DFT results

When the (112) surface of scheelite-type AgTcO4 (space group I41/a) is calculated with the study of adsorption in HSE06 (starting from r2SCAN's structures), the adsorption energy E_ads of OH calculated with the HSE06 hybrid functional is 2.33 eV.

We ran the study of adsorption in HSE06 (starting from r2SCAN's structures) on the (0 1 1) facet of stannic oxide (SnO2) (space group P2_1/c) (slab: large) and found that its adsorption energy E_ads of OH calculated with the HSE06 hybrid functional is 1.46 eV.

We ran the study of adsorption in HSE06 (starting from r2SCAN's structures) on the (0 1 0) facet of Cu4Mg4NiO9 (space group Cm) and found that its adsorption energy E_ads of OH calculated with the HSE06 hybrid functional is 1.48 eV.

We ran the study of adsorption in HSE06 (starting from r2SCAN's structures) on the (10-14) facet of rhombohedral LAO (slab: large) and found that its adsorption energy E_ads of OH calculated with the HSE06 hybrid functional is 1.30 eV.

We ran the study of adsorption in HSE06 (starting from r2SCAN's structures) on the (0001) facet of RbNb3Mo2O14 (space group R-3m) (slab: large) and found that its adsorption energy E_ads of OH calculated with the HSE06 hybrid functional is 2.71 eV.

When the (0001) facet of NiGeTeO6 (space group P312) (slab: large) is calculated with the study of adsorption in HSE06 (starting from r2SCAN's structures), the adsorption energy E_ads of OH calculated with the HSE06 hybrid functional is 1.60 eV.

We ran the study of adsorption in HSE06 (starting from r2SCAN's structures) on the (1 0 0) facet of CaCu2O4 (space group Pbcm) (slab: large) and found that its adsorption energy E_ads of OH calculated with the HSE06 hybrid functional is 2.07 eV.

When the (100) surface of Fe2Mo3O12 (space group Pbcn) (slab: large) is calculated with the study of adsorption in HSE06 (starting from r2SCAN's structures), the adsorption energy E_ads of OH calculated with the HSE06 hybrid functional is 2.72 eV.

When the (01-12) facet of Fe2W3O12 (space group R-3) (slab: large) is calculated with the study of adsorption in HSE06 (starting from r2SCAN's structures), the adsorption energy E_ads of OH calculated with the HSE06 hybrid functional is 2.47 eV.

When the (1 0 0) facet of Ca4Ti3O10 (space group P2_1/c) is calculated with the study of adsorption in HSE06 (starting from r2SCAN's structures), the adsorption energy E_ads of OH calculated with the HSE06 hybrid functional is 1.50 eV.

When the (0001) facet of Ca5Ta4O15 (space group P-3c1) is calculated with the study of adsorption in HSE06 (starting from r2SCAN's structures), the adsorption energy E_ads of OH calculated with the HSE06 hybrid functional is 2.15 eV.

When the (1 1 0) facet of bismuth silicon oxide (Bi12SiO20) (space group I23) (slab: large) is calculated with the study of adsorption in HSE06 (starting from r2SCAN's structures), the adsorption energy E_ads of OH calculated with the HSE06 hybrid functional is 1.64 eV.